Q: What does LAK on r2SCAN geometries give for a Ga atom (bonded to 4 O; 3.12 Å from the defect) at interstitial H (charge -1; as a hydroxyl; nearest metals In at 2.6 Å, Zn at 2.6 Å, Ga at 3.0 Å, Ga at 3.0 Å and Ga at 3.1 Å) in amorphous InGaZnO4 of low density (5.24 g/cm³) (remark: such values missed their lab check; a learned potential made the glass; metals trap two of the electrons, and in HSE06 such forms are almost never as stable as charge +1)?
A: The nuclear quadrupole coupling constant C_Q of ⁷¹Ga is 24.9 MHz.